Computed values

nitrogen incorporated in place of oxygen in an amorphous oxide of In, Ga and Zn in the atomic ratio 1:3:2, charge +1, as N bonded to an O, with O bonded to Ga at 1.91 Å, Zn at 2.05 Å, and N bonded to Ga at 1.92 Å, Ga at 1.92 Å, Ga at 1.99 Å by r²SCAN (remark: a learned potential made the glass) -> O-N bond length 1.577 Å, highest harmonic wavenumber of the defect's atoms, with the host held 765 cm-1, Bader charge of that O -0.86 e, Bader charge of that N -0.99 e
gas-phase dissociative ionization e⁻ + AuMe(CO) → Au(CO) + CH3⁺ + 2 e⁻ by PBE0-D3(BJ)//ωB97X-D3(BJ) (remark: not checked against measurements) -> thermochemical threshold energy at 0 K 13.39 eV
S substituting for Si at the coincidence interface of Si-terminated CoSi2(111) with two sheets of graphene, substituting for Si 4.6 Å from the interface plane, one solute atom per 1.10 nm², matched at 3:7 surface cells, rotated by 10.9°, graphene strained by 0.1% and 0.1% by r2SCAN+rVV10 (remark: not checked against measurements; an idealized interface, with no sites tried inside the graphene) -> segregation energy from a substitutional site in bulk CoSi2 (negative if bound) -0.04 eV
baddeleyite-type hafnium oxide, Ni at the Hf position (Ni_Hf), net spin 1 μB at charge -1 and 2 μB at charge -2 by HSE (remark: the spin is unsure; such values missed their lab check) -> emission width at 0 K (electron capture at charge -1) 0.61 eV
F at the asymmetric 52.2° grain boundary (3 -4 0)/(2 -11 10) (Σ75) in fcc Rh, lowest arrangement found, 3.69 solute atoms per nm² by r2SCAN + Landauer transport (remark: this method missed its lab check on pure metals' clean boundaries; the solute changed the boundary's structure) -> specific resistance added to the clean boundary's 0.133 fΩ m², specific resistance 0.547 fΩ m², mean electron reflection probability (incident from the (3 -4 0) grain) 56.2 %, mean electron reflection probability (incident from the (2 -11 10) grain) 55.8 %, Landauer conductance per area 1.024 ×10¹⁵ S/m²
gas-phase formation of MoO2(SiH3)F and SiH3F from MoO2F2 and Si2H6 by silylation by ωB97X-D3(BJ) -> activation entropy at 298 K and 1 bar (from separated reactants, singlet path) -167.9 J/(mol K), zero-point contribution to the activation enthalpy (from separated reactants, singlet path) 7.1 kJ/mol
gas-phase dissociative electron attachment e⁻ + InH(NEtMe) → In(NEtMe) + H⁻ by PBE0-D3(BJ)//ωB97X-D3(BJ) (remark: not checked against measurements) -> thermochemical threshold energy at 0 K 0.47 eV
SiH3 adsorbed on Si/Ti-terminated Ti5Si3(0001), 1.44 nm² cell by rev-vdW-DF2 (remark: the program warned about an electronic state) -> work function (0.7 per nm²) 4.55 eV, mean Bader charge per adsorbate (0.7 per nm²) -0.71 e, work function (2.8 per nm²) 4.60 eV, mean Bader charge per adsorbate (2.8 per nm²) -0.64 e, work function (3.5 per nm²) 4.61 eV, mean Bader charge per adsorbate (3.5 per nm²) -0.60 e